DFT results

Within ωB97M-V/C-PCM//B3LYP-D4, the aqueous cleavage of the Si-C bond of Si(OH)3-CH2Cl (a cluster model of a low-k film, as made or after a plasma) by F⁻ (3 further explicit waters, etchant at 1 mol/L, associative path) (remark: this method missed its lab check) is found to have a Gibbs energy of the reactant complex relative to the separated reactants (25 °C) of 0.5 kJ/mol, a Gibbs energy of the first transition state relative to the separated reactants (Si-F forms, 25 °C) of 39.1 kJ/mol, a Gibbs energy of the intermediate relative to the separated reactants (adduct, 25 °C) of 24.6 kJ/mol, a Gibbs energy of the second transition state relative to the separated reactants (Si-C breaks and H transfer, 25 °C) of 112.8 kJ/mol and a Gibbs energy of the product complex relative to the separated reactants (25 °C) of -75.6 kJ/mol.
Within r2SCAN-D4/SMD//B3LYP-D4, Si-N bond breaking by H3PO4 (aqueous, SiO_xN_y cluster model Si(OSiH3)2(OH)-NHSiH3) (3 further explicit waters, etchant at 1 mol/L, associative path) (remark: this method missed its lab check) is found to have a Gibbs energy of the reactant complex relative to the separated reactants (25 °C) of 21.4 kJ/mol, a Gibbs energy of the first transition state relative to the separated reactants (Si-O forms, 25 °C) of 38.4 kJ/mol, a Gibbs energy of the intermediate relative to the separated reactants (adduct, 25 °C) of 7.3 kJ/mol, a Gibbs energy of the second transition state relative to the separated reactants (Si-N breaks, 25 °C) of 13.6 kJ/mol and a Gibbs energy of the product complex relative to the separated reactants (25 °C) of -39.4 kJ/mol.
Within LC-ωPBE-D3(BJ)/SMD//B3LYP-D4, the aqueous cleavage of the Zn-O bond of Zn(OH)(H2O)2-OZn(OH)(H2O)2 (a cluster model of an oxide of In, Ga, Zn or Sn, such as IGZO or ITO) by two HF (3 further explicit waters, etchant at 1 mol/L, its parts already together, a path on which the metal first binds the new group) (remark: this method missed its lab check; includes the metal's uptake of water; the metal may hold too few waters; forms with a further bridge, which can be much lower, were left out) is found to have a Gibbs energy of the reactant complex relative to the separated reactants (25 °C) of -62.0 kJ/mol, a Gibbs energy of the first transition state relative to the separated reactants (Zn-F forms, 25 °C) of -43.0 kJ/mol, a Gibbs energy of the first intermediate relative to the separated reactants (with the bond whole and a new group other than water on the metal, 25 °C) of -66.0 kJ/mol, a Gibbs energy of the second transition state relative to the separated reactants (H transfer, 25 °C) of -39.7 kJ/mol, a Gibbs energy of the second intermediate relative to the separated reactants (with the bond whole and a new group other than water on the metal, 25 °C) of -40.6 kJ/mol and a Gibbs energy of the third transition state relative to the separated reactants (Zn-O breaks, 25 °C) of -28.5 kJ/mol.
the splitting of the Si-H bond of the SiGe model compound Si(GeH3)(SiH3)(OH)-H by the F⁻ anion in water (3 further explicit waters, etchant at 1 mol/L, associative path) was studied in r2SCAN-D4/SMD//B3LYP-D4 (remark: this method missed its lab check), where its Gibbs energy of the reactant complex relative to the separated reactants (25 °C) equals 15.5 kJ/mol, its Gibbs energy of the first transition state relative to the separated reactants (Si-F forms, 25 °C) equals 36.9 kJ/mol, its Gibbs energy of the first intermediate relative to the separated reactants (adduct, 25 °C) equals 23.0 kJ/mol, its Gibbs energy of the second intermediate relative to the separated reactants (with the bond broken and a new group on the center, 25 °C) equals 69.3 kJ/mol, its Gibbs energy of the third transition state relative to the separated reactants (2 H transfers, 25 °C) equals 63.5 kJ/mol and its Gibbs energy of the product complex relative to the separated reactants (25 °C) equals -49.7 kJ/mol.
Within PBE0-D3(BJ)/SMD//B3LYP-D4, the aqueous oxidation of the Ge-H bond of Ge(SiH3)2(OH)-H (a cluster model of SiGe) by HO2⁻ (3 further explicit waters, etchant at 1 mol/L, multistep oxidation) (remark: this method missed its lab check) is found to have a Gibbs energy of the reactant complex relative to the separated reactants (25 °C) of 19.6 kJ/mol, a Gibbs energy of the intermediate relative to the separated reactants (adduct, 25 °C) of 20.1 kJ/mol, a Gibbs energy of the second transition state relative to the separated reactants (H-O forms, Ge-H breaks and O-O breaks, 25 °C) of 106.7 kJ/mol and a Gibbs energy of the product complex relative to the separated reactants (25 °C) of -358.0 kJ/mol.
the aqueous cleavage of the Si-C bond of Si(OSiH3)2(OH)-CH3 (a cluster model of a low-k organosilicate) by OH⁻ (3 further explicit waters, etchant at 1 mol/L, associative path) was studied in ωB97M-V/SMD//B3LYP-D4 (remark: this method missed its lab check), where its Gibbs energy of the reactant complex relative to the separated reactants (25 °C) equals -10.7 kJ/mol, its Gibbs energy of the first transition state relative to the separated reactants (Si-O forms and H transfer, 25 °C) equals 51.4 kJ/mol, its Gibbs energy of the intermediate relative to the separated reactants (adduct, 25 °C) equals 24.8 kJ/mol, its Gibbs energy of the second transition state relative to the separated reactants (Si-C breaks and H transfer, 25 °C) equals 129.2 kJ/mol and its Gibbs energy of the product complex relative to the separated reactants (25 °C) equals -99.1 kJ/mol.
the aqueous cleavage of the Si-O bond of Si(OSiH3)2(SiH3)-OSiH3 (a cluster model of silicon's native oxide) by OH⁻ (3 further explicit waters, etchant at 1 mol/L, associative path) was studied in ωB97M-V/SMD//B3LYP-D4 (remark: this method missed its lab check), where its Gibbs energy of the reactant complex relative to the separated reactants (25 °C) equals 40.9 kJ/mol, its Gibbs energy of the first transition state relative to the separated reactants (Si-O forms, 25 °C) equals 41.4 kJ/mol, its Gibbs energy of the intermediate relative to the separated reactants (adduct, 25 °C) equals 0.7 kJ/mol, its Gibbs energy of the second transition state relative to the separated reactants (Si-O breaks, 25 °C) equals 23.2 kJ/mol and its Gibbs energy of the product complex relative to the separated reactants (25 °C) equals -10.7 kJ/mol.
Within r2SCAN-D4/SMD//B3LYP-D4, the aqueous cleavage of the Al-O bond of [Al(OH)3-OSi(OH)3]⁻ (a cluster model of a silicate of Al) by OH⁻ (3 further explicit waters, etchant at 1 mol/L, hydrolysis) (remark: this method missed its lab check; continuum solvation is poor at so high a charge; includes the metal's uptake of water; the metal may hold too few waters; forms with a further bridge, which can be much lower, were left out) is found to have a Gibbs energy of the reactant complex relative to the separated reactants (25 °C) of -8.6 kJ/mol, a Gibbs energy of the transition state relative to the separated reactants (Al-O breaks, 25 °C) of 33.3 kJ/mol and a Gibbs energy of the product complex relative to the separated reactants (25 °C) of 8.3 kJ/mol.
the aqueous cleavage of the Si-Si bond of Si(OSiH3)2(SiH3)-SiH3 (a cluster model of silicon under its native oxide) by HF (3 further explicit waters, etchant at 1 mol/L, associative path) was studied in PBE0-D3(BJ)/SMD//B3LYP-D4 (remark: this method missed its lab check), where its Gibbs energy of the reactant complex relative to the separated reactants (25 °C) equals 34.5 kJ/mol, its Gibbs energy of the first transition state relative to the separated reactants (Si-F forms and 2 H transfers, 25 °C) equals 53.7 kJ/mol, its Gibbs energy of the intermediate relative to the separated reactants (adduct, 25 °C) equals 52.3 kJ/mol, its Gibbs energy of the second transition state relative to the separated reactants (Si-Si breaks and 2 H transfers, 25 °C) equals 83.8 kJ/mol and its Gibbs energy of the product complex relative to the separated reactants (25 °C) equals -75.5 kJ/mol.
Within ωB97M-V/SMD//B3LYP-D4, the aqueous cleavage of the Si-F bond of Si(OSiH3)3-F (a cluster model of fluorinated SiO2) by OH⁻ (3 further explicit waters, etchant at 1 mol/L, associative path) (remark: this method missed its lab check) is found to have a Gibbs energy of the reactant complex relative to the separated reactants (25 °C) of 32.7 kJ/mol, a Gibbs energy of the intermediate relative to the separated reactants (adduct, 25 °C) of -27.7 kJ/mol, a Gibbs energy of the second transition state relative to the separated reactants (Si-F breaks, 25 °C) of -21.1 kJ/mol and a Gibbs energy of the product complex relative to the separated reactants (25 °C) of -31.3 kJ/mol.
Within r2SCAN-D4/SMD//B3LYP-D4, the aqueous cleavage of the Ge-Ge bond of GeH3-GeH3 (a cluster model of germanium) by HF (3 further explicit waters, etchant at 1 mol/L, direct path with no adduct) (remark: this method missed its lab check) is found to have a Gibbs energy of the reactant complex relative to the separated reactants (25 °C) of 26.8 kJ/mol and a Gibbs energy of the transition state relative to the separated reactants (Ge-F forms, Ge-Ge breaks and 4 H transfers, 25 °C) of 149.5 kJ/mol.
the aqueous cleavage of the Si-O bond of SiH-O at a corner of the cage Si4O6, whose other corners bear H (a cluster model of hydrogen silsesquioxane) by F⁻ (3 further explicit waters, etchant at 1 mol/L, associative path) was studied in ωB97M-V/C-PCM//B3LYP-D4 (remark: this method missed its lab check), where its Gibbs energy of the reactant complex relative to the separated reactants (25 °C) equals 46.7 kJ/mol, its Gibbs energy of the intermediate relative to the separated reactants (adduct, 25 °C) equals -6.1 kJ/mol, its Gibbs energy of the second transition state relative to the separated reactants (Si-O breaks, 25 °C) equals 0.2 kJ/mol and its Gibbs energy of the product complex relative to the separated reactants (25 °C) equals -62.8 kJ/mol.